crystal  system  theory  remark  lowest principal value of the elastic dipole tensor for q = +1, EF = E_VBM (positive = expansive) [eV]  middle eigenvalue of the elastic dipole tensor, charge state +1, EF at the valence band maximum (positive for lattice expansion) [eV]  largest eigenvalue of the defect force-dipole tensor at charge +1, with the Fermi level at the valence band edge (positive when the defect expands the lattice) [eV]
bixbyite Y2O3  Cl_i defect, in the energetically most favorable arrangement on its migration route  PBEsol  a rival form or path lies close; not checked against measurements  13.7  17.5  20.9